Relaxed structures from a DFT study of these cases:
- W on Ga's site with added H near the interface of amorphous Al2O3 on β-Ga2O3(-201)
- W on Ga's site near the interface of amorphous Al2O3 on β-Ga2O3(-201)

They can include metastable forms and reference structures, such as a clean host or a free molecule. Learned potentials proposed many of the starting structures, and made any amorphous part.

A periodic cell (Al48Ga59HO162W, charge +2, net moment 2 μB), relaxed in r2SCAN:
271
Lattice="10.5862 0 0 0.3246 10.5813 0 0 0 25.3893" pbc="T T T"
Al 0.465 9.923 0.03
Ga 5.978 8.67 0.131
Ga 3.687 6.647 0.219
Ga 9.885 2.245 0.35
Ga 7.832 0.133 0.421
Ga 1.696 4.226 0.444
O 3.382 4.848 0.831
O 5.453 6.935 0.797
O 0.988 2.666 1.096
O 0.403 5.506 1.077
O 7.606 9.07 1.051
O 4.77 9.943 1.107
O 9.594 0.461 1.185
O 3.887 1.904 1.24
O 6.212 4.01 1.161
O 8.394 6.126 1.163
O 6.658 1.424 1.269
O 2.618 7.681 1.287
O 10.493 8.483 1.311
O 1.854 10.422 1.316
O 8.823 3.376 1.414
Ga 6.467 5.872 2.018
Ga 4.348 3.752 2.084
Ga 2.087 1.593 2.228
Ga 1.045 7.175 2.235
Ga 8.699 8.013 2.181
Ga 3.219 9.267 2.157
Ga 5.077 0.784 2.412
Ga 7.278 2.889 2.476
Ga 9.393 4.937 2.47
Ga 10.849 10.105 2.626
O 4.95 5.296 3.139
O 2.776 3.197 3.178
O 7.133 7.346 3.166
O 3.325 0.376 3.297
O 5.513 2.517 3.335
O 9.902 6.708 3.257
O 7.677 4.63 3.356
O 2.072 6.03 3.44
O 4.286 8.188 3.429
O 1.495 8.824 3.404
O 0.641 1.065 3.499
O 9.271 9.435 3.467
O 6.454 10.255 3.524
O 8.328 1.767 3.613
O 10.524 3.931 3.585
Ga 3.789 6.489 3.939
Ga 5.994 8.527 3.996
Ga 7.802 0.096 4.141
Ga 10.019 2.258 4.136
Ga 1.667 4.351 4.061
Ga 3.196 0.519 5.14
Ga 9.757 6.889 5.114
Ga 5.383 2.648 5.181
Ga 7.57 4.769 5.193
Ga 1.381 8.958 5.231
O 4.885 0.971 5.74
O 9.264 5.224 5.748
O 7.069 3.095 5.77
O 0.841 7.293 5.762
O 3.055 9.444 5.774
O 1.501 4.491 5.939
O 6.417 5.955 5.947
O 3.665 6.602 5.867
O 8.613 8.058 5.95
O 5.861 8.709 5.892
O 7.685 0.269 5.992
O 2.078 1.712 5.978
O 9.884 2.397 5.994
O 4.234 3.836 5.958
O 10.799 10.17 5.984
Ga 4.862 5.381 6.925
Ga 1.909 6.233 6.935
Ga 7.052 7.496 6.929
Ga 4.104 8.343 6.915
Ga 0.505 1.142 6.963
Ga 8.11 2.031 6.995
Ga 2.688 3.251 6.963
Ga 10.305 4.147 6.969
Ga 9.228 9.603 6.96
Ga 6.259 10.484 6.954
O 9.319 0.791 7.999
O 6.554 1.444 8.026
O 0.938 2.909 7.998
O 8.75 3.567 8.012
O 3.109 5.023 7.995
O 0.367 5.663 8.023
O 5.279 7.12 7.962
O 2.537 7.766 7.979
O 7.457 9.24 7.982
O 4.731 9.875 7.984
O 1.532 0.089 8.229
O 5.883 4.338 8.244
O 8.065 6.444 8.218
O 10.253 8.556 8.219
O 3.713 2.213 8.255
Ga 3.249 0.499 8.71
Ga 9.768 6.868 8.721
Ga 1.377 8.975 8.713
Ga 5.411 2.651 8.782
Ga 7.592 4.761 8.757
Ga 9.179 0.938 9.838
Ga 0.802 3.041 9.836
Ga 2.996 5.149 9.835
Ga 5.178 7.271 9.803
Ga 7.334 9.403 9.827
O 0.29 1.373 10.427
O 6.849 7.725 10.427
O 9.017 9.844 10.424
O 2.491 3.492 10.48
O 4.663 5.621 10.458
O 5.846 0.032 10.608
O 3.123 0.622 10.595
O 8.003 2.13 10.623
O 10.186 4.228 10.569
O 7.487 4.908 10.643
O 9.668 7.02 10.615
O 4.003 8.45 10.583
O 1.239 9.088 10.598
O 5.246 2.84 10.693
O 1.88 6.269 10.807
Ga 1.337 0.262 11.595
Ga 3.517 2.306 11.564
Ga 8.668 3.645 11.631
Ga 5.777 4.583 11.607
Ga 10.76 5.755 11.58
Ga 2.447 7.94 11.602
Ga 10.073 8.753 11.623
Ga 4.65 9.964 11.59
Ga 6.473 1.547 11.661
Ga 7.901 6.668 11.669
O 2.015 1.766 12.627
O 2.88 9.623 12.64
O 10.714 10.262 12.632
O 4.722 1.253 12.72
O 6.897 3.321 12.741
O 9.128 5.423 12.725
O 6.372 6.072 12.688
O 8.553 8.177 12.664
O 7.502 0.45 12.837
O 9.675 2.537 12.82
O 4.119 4.234 12.848
O 1.136 4.526 12.768
O 0.717 7.527 12.788
O 5.707 8.943 12.816
O 3.536 6.961 12.913
Ga 9.201 0.855 13.353
Ga 0.785 2.835 13.406
Ga 5.256 7.295 13.448
Ga 7.391 9.354 13.425
W 2.565 5.449 13.564
H 4.651 4.107 13.666
Al 2.801 9.741 14.42
Al 4.68 1.194 14.53
Al 9.194 5.497 14.546
Al 6.956 3.344 14.553
Al 0.554 7.711 14.595
O 4.461 10.137 14.914
O 6.312 1.74 14.986
O 8.606 3.883 15.038
O 0.327 5.958 15.005
O 1.307 0.265 15.119
O 9.097 0.976 15.186
O 0.766 2.931 15.225
O 5.656 4.476 15.178
O 2.173 8.243 15.159
O 2.889 5.067 15.347
O 8.064 6.657 15.292
O 5.361 7.347 15.293
O 7.275 9.475 15.262
O 3.544 2.319 15.358
O 9.98 8.767 15.413
Al 6.477 6.061 15.905
Al 1.86 1.703 16.03
Al 7.301 0.676 16.139
Al 9.65 2.74 16.22
Al 4.111 3.83 16.192
Al 5.569 9.045 16.172
Al 10.492 10.369 16.201
Al 8.464 8.298 16.454
Al 1.348 5.157 16.581
O 5.636 0.13 17.04
O 7.968 2.299 17.008
Al 2.337 8.33 16.992
O 0.122 1.395 17.121
O 10.484 4.189 17.206
O 3.959 9.043 17.244
O 8.723 10.213 17.249
O 1.49 6.795 17.347
O 6.754 8.064 17.338
O 6.953 5.221 17.362
O 1.044 9.489 17.443
O 2.679 4.159 17.457
O 2.615 1.033 17.551
O 5.114 3.498 17.704
O 9.319 7.173 17.701
Al 4.1 0.128 17.933
Al 7.001 3.379 18.113
Al 1.077 0.447 18.314
Al 8.213 5.924 18.365
Al 0.328 7.403 18.731
Al 3.83 4.1 18.782
Al 7.802 0.486 18.869
Al 10.215 4.081 18.957
O 8.465 4.233 18.986
Al 6.621 8.238 19.131
O 6.649 1.876 19.157
O 10.714 5.723 19.566
O 2.103 7.89 19.605
O 4.388 0.425 19.669
O 4.181 5.56 19.669
O 7.481 6.773 19.723
O 4.917 8.329 19.71
O 7.552 9.591 19.722
O 9.169 0.662 19.895
O 0.483 2.842 19.853
O 10.302 8.57 19.933
O 1.186 0.149 19.971
O 3.491 2.905 20.017
Al 3.604 7.168 20.138
Al 5.236 2.039 20.288
Al 1.946 3.041 20.843
Al 4.423 9.7 20.812
Al 10.541 1.246 20.932
O 5.821 3.701 20.948
Al 1.238 9.084 20.872
Al 9.066 9.572 20.902
Al 0.336 5.798 21.325
Al 5.041 5.284 21.351
Al 7.994 6.47 21.407
O 1.673 4.636 21.677
O 9.25 5.211 21.834
O 4.095 6.843 21.813
O 2.924 9.398 21.772
O 8.653 8.006 21.936
O 10.61 10.212 21.935
O 5.416 1.452 21.977
O 1.571 1.795 21.97
O 0.921 7.309 21.999
O 6.415 6.22 22.084
O 5.559 9.295 22.089
O 9.502 2.187 22.239
O 8.154 10.531 22.319
Al 6.172 0.046 22.759
Al 5.617 3.113 22.766
O 4.298 4.381 22.759
Al 5.493 7.624 22.842
Al 8.899 3.712 22.905
Al 9.262 0.631 23.232
Al 2.661 4.737 23.181
O 7.199 3.686 23.487
Al 3.11 9.39 23.569
Al 1.745 1.698 23.695
Al 0.99 7.353 23.739
Al 8.633 8.266 23.691
O 6.925 7.942 24.004
O 3.064 0.511 24.106
O 2.072 3.386 24.16
O 2.202 6.113 24.219
O 9.877 7.018 24.239
O 4.275 8.14 24.198
O 1.53 8.936 24.267
O 0.24 1.01 24.368
O 5.278 2.401 24.41
O 9.763 4.125 24.414
O 9.413 9.71 24.412
O 6.211 10.481 24.512
O 8.264 1.657 24.68
Al 4.496 0.957 25.149
Al 6.825 2.869 25.148
Al 9.588 5.639 25.298

A periodic cell (Al48Ga59HO162W, charge +2, net moment 2 μB), relaxed in r2SCAN:
271
Lattice="10.5862 0 0 0.3246 10.5813 0 0 0 25.3893" pbc="T T T"
Al 0.46 9.926 0.028
Ga 5.974 8.67 0.131
Ga 3.684 6.649 0.213
Ga 9.882 2.248 0.346
Ga 7.829 0.133 0.42
Ga 1.692 4.228 0.442
O 3.378 4.85 0.832
O 5.449 6.935 0.799
O 0.985 2.669 1.1
O 0.397 5.508 1.078
O 7.601 9.071 1.054
O 4.768 9.941 1.109
O 9.591 0.462 1.187
O 3.885 1.902 1.242
O 6.21 4.008 1.161
O 8.389 6.126 1.163
O 6.655 1.42 1.272
O 2.618 7.681 1.287
O 10.49 8.485 1.31
O 1.853 10.423 1.315
O 8.824 3.374 1.419
Ga 6.465 5.873 2.016
Ga 4.348 3.751 2.079
Ga 2.087 1.591 2.224
Ga 1.043 7.176 2.228
Ga 8.697 8.014 2.179
Ga 3.219 9.267 2.155
Ga 5.08 0.779 2.41
Ga 7.277 2.886 2.473
Ga 9.391 4.937 2.466
Ga 10.849 10.105 2.623
O 4.95 5.294 3.139
O 2.779 3.195 3.175
O 7.133 7.345 3.17
O 3.328 0.374 3.297
O 5.516 2.514 3.336
O 9.901 6.709 3.253
O 7.674 4.629 3.353
O 2.071 6.034 3.436
O 4.288 8.189 3.431
O 1.498 8.825 3.401
O 0.642 1.063 3.5
O 9.273 9.431 3.469
O 6.453 10.255 3.533
O 8.323 1.764 3.614
O 10.52 3.933 3.585
Ga 3.791 6.49 3.934
Ga 1.666 4.352 4.043
Ga 5.995 8.525 4.004
Ga 7.804 0.09 4.144
Ga 10.015 2.257 4.126
Ga 3.21 0.511 5.138
Ga 9.756 6.897 5.106
Ga 5.4 2.642 5.178
Ga 7.57 4.774 5.187
Ga 1.39 8.958 5.226
O 9.265 5.23 5.738
O 4.889 0.974 5.753
O 7.082 3.1 5.777
O 0.842 7.295 5.753
O 3.063 9.438 5.778
O 1.509 4.489 5.923
O 6.427 5.965 5.947
O 3.673 6.603 5.864
O 5.866 8.709 5.903
O 7.696 0.263 5.995
O 2.088 1.704 5.974
O 9.886 2.394 5.987
O 4.253 3.831 5.957
O 8.617 8.059 5.951
O 10.804 10.163 5.982
Ga 2.701 3.246 6.936
Ga 10.307 4.154 6.935
Ga 4.879 5.384 6.917
Ga 1.913 6.238 6.909
Ga 7.067 7.493 6.946
Ga 4.114 8.348 6.928
Ga 0.514 1.128 6.952
Ga 8.125 2.027 6.995
Ga 9.24 9.592 6.969
Ga 6.27 10.478 6.956
O 9.329 0.783 7.998
O 6.563 1.443 8.014
O 0.94 2.911 7.962
O 8.78 3.562 8.036
O 3.119 5.022 7.963
O 0.383 5.649 8.02
O 5.287 7.123 7.976
O 2.548 7.756 7.987
O 7.468 9.232 7.986
O 4.733 9.89 7.991
O 1.543 0.084 8.227
O 5.899 4.341 8.238
O 8.092 6.433 8.225
O 10.271 8.537 8.224
O 3.686 2.252 8.295
Ga 3.252 0.515 8.725
Ga 1.391 8.969 8.733
Ga 5.42 2.65 8.76
Ga 7.605 4.758 8.778
Ga 9.795 6.851 8.76
Ga 0.655 3.07 9.749
Ga 9.188 0.918 9.841
Ga 2.989 5.293 9.755
Ga 5.197 7.275 9.826
Ga 7.35 9.384 9.832
O 0.296 1.397 10.401
O 6.871 7.709 10.43
O 9.031 9.831 10.422
O 2.365 3.611 10.496
O 4.654 5.62 10.459
O 5.875 0.016 10.606
O 3.142 0.655 10.609
O 8.057 2.138 10.64
O 5.295 2.777 10.648
O 9.677 7.017 10.646
O 4.026 8.453 10.62
O 1.253 9.123 10.612
O 10.221 4.281 10.65
O 7.488 4.902 10.663
O 1.86 6.367 10.717
H 2 3.98 11.374
Ga 1.347 0.299 11.6
Ga 6.523 1.527 11.643
Ga 3.614 2.284 11.645
Ga 5.75 4.523 11.64
Ga 2.447 7.961 11.634
Ga 10.079 8.766 11.646
Ga 4.674 9.979 11.616
Ga 8.681 3.672 11.674
Ga 0.239 5.833 11.7
Ga 7.911 6.654 11.68
O 2.011 1.815 12.602
O 4.08 3.928 12.579
O 10.72 10.298 12.623
O 4.767 1.164 12.731
O 6.923 3.318 12.739
O 1.45 4.561 12.692
O 6.346 6.062 12.68
O 8.553 8.178 12.672
O 2.881 9.64 12.656
O 7.553 0.475 12.847
O 9.739 2.598 12.847
O 9.16 5.426 12.773
O 0.704 7.527 12.789
O 5.75 8.964 12.822
O 3.528 7.005 12.99
Ga 9.245 0.914 13.37
Ga 0.842 2.943 13.433
Ga 7.43 9.384 13.441
Ga 5.303 7.336 13.465
W 3.099 5.258 13.557
Al 2.781 9.748 14.44
Al 4.674 1.205 14.545
Al 6.879 3.397 14.549
Al 9.135 5.502 14.606
Al 0.55 7.654 14.62
O 4.444 10.15 14.932
O 6.293 1.776 15.008
O 1.298 0.296 15.119
O 8.542 3.884 15.068
O 0.214 5.951 15.088
O 9.098 1.006 15.2
O 0.78 2.994 15.247
O 5.63 4.549 15.218
O 2.154 8.247 15.169
O 3.528 2.346 15.346
O 8.009 6.686 15.309
O 5.333 7.378 15.306
O 7.264 9.503 15.27
O 2.9 5.13 15.385
O 9.977 8.767 15.405
Al 1.849 1.734 16.046
Al 6.441 6.102 15.969
Al 7.291 0.693 16.146
Al 9.614 2.743 16.239
Al 4.109 3.853 16.197
Al 5.55 9.065 16.178
Al 10.491 10.37 16.195
Al 1.288 5.148 16.544
Al 8.458 8.307 16.457
Al 2.324 8.322 17
O 5.624 0.139 17.052
O 0.122 1.407 17.121
O 7.959 2.279 17.06
O 10.434 4.181 17.224
O 8.717 10.211 17.246
O 1.471 6.787 17.349
O 6.732 8.061 17.337
O 3.943 9.049 17.256
O 2.634 4.135 17.449
O 6.942 5.227 17.401
O 1.038 9.496 17.441
O 2.61 1.043 17.556
O 5.09 3.505 17.715
O 9.302 7.179 17.71
Al 4.086 0.133 17.942
Al 6.98 3.387 18.14
Al 1.072 0.451 18.312
Al 8.212 5.923 18.389
Al 0.313 7.399 18.728
Al 3.786 4.097 18.775
Al 7.79 0.505 18.861
Al 10.192 4.075 18.972
O 8.444 4.232 19.024
Al 6.611 8.243 19.131
O 6.624 1.881 19.175
O 10.69 5.724 19.572
O 2.091 7.893 19.604
O 4.368 0.426 19.679
O 4.152 5.554 19.669
O 7.471 6.784 19.733
O 4.907 8.327 19.714
O 7.54 9.601 19.715
O 9.154 0.667 19.896
O 0.467 2.841 19.865
O 10.291 8.571 19.932
O 1.172 0.152 19.97
O 3.472 2.907 20.024
Al 3.59 7.167 20.134
Al 5.212 2.043 20.296
Al 4.41 9.697 20.814
Al 10.529 1.247 20.93
Al 1.93 3.042 20.851
Al 1.226 9.087 20.867
Al 9.052 9.577 20.894
O 5.804 3.704 20.957
Al 5.024 5.285 21.35
Al 0.321 5.802 21.328
Al 7.98 6.473 21.413
O 1.657 4.637 21.682
O 9.237 5.216 21.845
O 4.082 6.845 21.811
O 2.91 9.399 21.774
O 8.642 8.01 21.936
O 10.597 10.214 21.934
O 5.398 1.456 21.986
O 1.561 1.793 21.974
O 0.91 7.311 22
O 6.401 6.219 22.087
O 5.544 9.296 22.094
O 9.492 2.189 22.242
O 8.142 10.532 22.32
Al 6.16 0.049 22.758
Al 5.605 3.118 22.768
O 4.286 4.387 22.767
Al 5.481 7.623 22.841
Al 8.889 3.713 22.906
Al 9.253 0.632 23.228
Al 2.649 4.74 23.182
O 7.19 3.688 23.49
Al 3.102 9.39 23.568
Al 1.738 1.698 23.697
Al 0.981 7.356 23.739
Al 8.624 8.271 23.688
O 6.917 7.943 24.005
O 3.057 0.51 24.11
O 2.064 3.386 24.161
O 2.189 6.113 24.223
O 9.868 7.023 24.241
O 4.265 8.136 24.2
O 1.523 8.937 24.268
O 0.233 1.012 24.37
O 5.269 2.404 24.414
O 9.755 4.123 24.418
O 9.405 9.713 24.413
O 6.205 10.482 24.514
O 8.257 1.66 24.683
Al 4.49 0.957 25.147
Al 6.819 2.869 25.144
Al 9.582 5.641 25.296

A periodic cell (Al48Ga59HO162W, charge +1, net moment 1 μB), relaxed in r2SCAN:
271
Lattice="10.5862 0 0 0.3246 10.5813 0 0 0 25.3893" pbc="T T T"
Al 0.442 9.933 0.033
Ga 5.955 8.674 0.123
Ga 3.666 6.649 0.214
Ga 7.818 0.137 0.426
Ga 9.869 2.249 0.355
Ga 1.68 4.226 0.458
O 3.37 4.847 0.824
O 5.435 6.935 0.785
O 7.592 9.066 1.033
O 0.976 2.662 1.099
O 0.387 5.508 1.077
O 4.751 9.938 1.104
O 9.58 0.461 1.184
O 3.873 1.901 1.243
O 6.203 4.007 1.156
O 8.378 6.13 1.171
O 6.639 1.422 1.264
O 2.602 7.681 1.286
O 10.48 8.482 1.312
O 1.839 10.419 1.319
O 8.821 3.377 1.427
Ga 6.454 5.877 2.015
Ga 4.338 3.751 2.087
Ga 2.075 1.588 2.235
Ga 1.036 7.173 2.246
Ga 8.686 8.014 2.183
Ga 3.209 9.261 2.166
Ga 5.069 0.779 2.414
Ga 7.271 2.888 2.477
Ga 9.387 4.934 2.483
Ga 10.844 10.098 2.633
O 4.943 5.295 3.129
O 2.768 3.196 3.171
O 7.121 7.347 3.156
O 3.32 0.369 3.3
O 5.509 2.512 3.336
O 9.901 6.701 3.264
O 7.671 4.625 3.362
O 2.075 6.019 3.436
O 4.286 8.176 3.425
O 1.493 8.815 3.41
O 0.632 1.06 3.495
O 9.259 9.431 3.455
O 6.454 10.245 3.513
O 8.325 1.756 3.604
O 10.527 3.921 3.584
Ga 3.79 6.481 3.955
Ga 5.99 8.521 4.009
Ga 7.798 0.087 4.148
Ga 10.013 2.252 4.143
Ga 1.667 4.344 4.075
Ga 9.782 6.859 5.133
Ga 3.217 0.498 5.153
Ga 5.401 2.628 5.192
Ga 7.584 4.75 5.207
Ga 1.408 8.93 5.248
O 4.915 0.941 5.73
O 9.286 5.19 5.744
O 7.094 3.067 5.765
O 0.874 7.258 5.758
O 3.089 9.413 5.765
O 1.519 4.468 5.947
O 3.688 6.585 5.874
O 5.886 8.689 5.899
O 7.714 0.237 5.993
O 2.092 1.691 5.975
O 9.899 2.369 5.998
O 4.252 3.819 5.955
O 6.436 5.942 5.954
O 8.639 8.034 5.95
O 10.821 10.143 5.98
Ga 4.879 5.364 6.942
Ga 7.084 7.471 6.95
Ga 4.127 8.325 6.94
Ga 0.532 1.107 6.977
Ga 8.142 2.001 7.001
Ga 2.707 3.23 6.974
Ga 10.325 4.121 6.984
Ga 1.93 6.213 6.967
Ga 9.266 9.565 6.977
Ga 6.287 10.455 6.963
O 9.353 0.752 7.998
O 6.588 1.412 8.002
O 0.954 2.875 8
O 8.775 3.541 8.02
O 3.138 5.002 8.003
O 0.385 5.632 8.025
O 5.309 7.103 7.982
O 2.565 7.752 7.982
O 7.495 9.207 7.985
O 4.754 9.856 7.989
O 1.564 0.04 8.227
O 3.748 2.171 8.22
O 5.92 4.308 8.222
O 8.116 6.413 8.217
O 10.302 8.51 8.231
Ga 3.27 0.475 8.732
Ga 5.444 2.618 8.754
Ga 7.618 4.741 8.767
Ga 9.811 6.832 8.784
Ga 1.416 8.934 8.786
Ga 9.246 0.881 9.847
Ga 5.217 7.235 9.839
Ga 7.392 9.346 9.84
Ga 0.844 3.008 9.851
Ga 3.026 5.132 9.867
O 0.35 1.328 10.421
O 2.54 3.445 10.425
O 6.909 7.669 10.422
O 9.078 9.789 10.425
O 4.717 5.569 10.454
O 3.157 0.591 10.607
O 8.095 2.091 10.617
O 5.347 2.743 10.625
O 7.55 4.873 10.647
O 6.225 10.555 10.59
O 10.304 4.211 10.668
O 1.893 6.31 10.72
O 9.717 6.97 10.662
O 4.057 8.385 10.679
O 1.298 9.054 10.655
Ga 1.382 0.239 11.637
Ga 6.539 1.496 11.614
Ga 3.579 2.3 11.572
Ga 8.736 3.622 11.635
Ga 5.824 4.5 11.612
Ga 4.692 9.958 11.62
Ga 0.313 5.756 11.693
Ga 7.957 6.627 11.69
Ga 2.503 7.841 11.727
Ga 10.129 8.717 11.661
O 2.033 1.788 12.633
O 4.226 3.876 12.606
O 4.767 1.145 12.689
O 6.987 3.279 12.695
O 6.378 6.048 12.667
O 8.582 8.155 12.678
O 2.901 9.598 12.691
O 10.743 10.255 12.656
O 7.561 0.44 12.831
O 9.751 2.552 12.841
O 9.192 5.4 12.771
O 0.723 7.503 12.818
O 5.761 8.932 12.819
O 1.385 4.633 12.918
O 3.497 6.898 13.134
Ga 9.252 0.876 13.362
Ga 0.846 2.924 13.433
Ga 5.256 7.295 13.412
Ga 7.437 9.349 13.43
W 3.127 4.968 13.618
Al 4.682 1.19 14.499
Al 6.936 3.362 14.49
Al 2.792 9.749 14.466
Al 9.17 5.488 14.585
Al 0.567 7.666 14.629
O 4.468 10.134 14.929
O 6.307 1.762 14.968
O 8.575 3.873 15.057
O 5.735 4.555 15.104
O 0.235 5.961 15.144
O 1.299 0.29 15.155
O 9.086 0.996 15.196
O 2.141 8.277 15.227
O 3.533 2.274 15.347
O 0.727 2.954 15.26
O 8.061 6.686 15.298
O 5.404 7.4 15.282
O 7.282 9.508 15.264
H 3.759 6.653 15.448
O 9.986 8.771 15.423
O 3.344 5.766 15.491
Al 6.487 6.068 15.871
Al 1.865 1.755 16.038
Al 4.081 3.951 15.967
Al 7.296 0.694 16.12
Al 9.612 2.734 16.23
Al 5.57 9.08 16.165
Al 10.492 10.385 16.198
Al 8.453 8.332 16.455
Al 1.154 5.215 16.609
Al 2.289 8.36 17.049
O 5.623 0.151 17.05
O 0.08 1.416 17.145
O 7.935 2.289 17.051
O 2.568 4.182 17.217
O 10.366 4.199 17.255
O 6.74 8.111 17.345
O 3.928 9.063 17.256
O 8.704 10.23 17.252
O 6.914 5.257 17.36
O 1.423 6.822 17.405
O 1.004 9.518 17.48
O 2.585 1.066 17.571
O 5.026 3.58 17.571
O 9.272 7.201 17.725
Al 4.072 0.157 17.918
Al 6.91 3.424 18.067
Al 1.047 0.484 18.317
Al 8.15 5.96 18.376
Al 3.707 4.134 18.609
Al 0.256 7.441 18.747
Al 7.745 0.555 18.836
Al 10.1 4.102 18.997
O 8.359 4.27 19.029
O 6.546 1.932 19.126
Al 6.583 8.291 19.121
O 4.067 5.562 19.596
O 10.639 5.751 19.583
O 2.057 7.948 19.606
O 4.323 0.45 19.667
O 7.427 6.823 19.728
O 4.875 8.351 19.7
O 7.495 9.654 19.718
O 9.091 0.718 19.907
O 0.409 2.881 19.874
O 3.404 2.961 19.904
O 10.249 8.614 19.947
O 1.123 0.197 19.978
Al 3.554 7.185 20.09
Al 5.149 2.079 20.261
Al 1.901 3.081 20.817
Al 4.371 9.717 20.8
Al 10.483 1.287 20.926
O 5.739 3.719 20.942
Al 1.188 9.131 20.871
Al 9.003 9.624 20.891
Al 4.96 5.294 21.31
Al 0.28 5.826 21.335
Al 7.934 6.498 21.405
O 1.618 4.662 21.678
O 9.193 5.24 21.847
O 4.04 6.856 21.766
O 2.875 9.431 21.774
O 8.599 8.035 21.933
O 10.56 10.253 21.935
O 5.348 1.476 21.959
O 1.555 1.838 21.959
O 0.871 7.335 22.004
O 6.35 6.223 22.065
O 5.508 9.311 22.08
O 9.467 2.216 22.25
O 8.104 10.565 22.326
Al 6.115 0.072 22.743
O 4.238 4.401 22.748
Al 5.562 3.134 22.754
Al 5.443 7.632 22.82
Al 8.854 3.737 22.909
Al 9.223 0.653 23.233
Al 2.605 4.751 23.179
O 7.152 3.692 23.479
Al 3.076 9.403 23.565
Al 1.714 1.716 23.684
Al 0.954 7.37 23.741
Al 8.594 8.282 23.687
O 6.883 7.948 23.989
O 3.027 0.524 24.107
O 2.03 3.401 24.164
O 2.164 6.128 24.219
O 9.841 7.035 24.244
O 4.233 8.137 24.179
O 1.499 8.95 24.267
O 0.213 1.026 24.366
O 5.237 2.41 24.402
O 9.72 4.144 24.415
O 9.383 9.724 24.408
O 6.166 10.489 24.498
O 8.238 1.67 24.685
Al 4.463 0.961 25.146
Al 6.789 2.868 25.137
Al 9.568 5.652 25.304
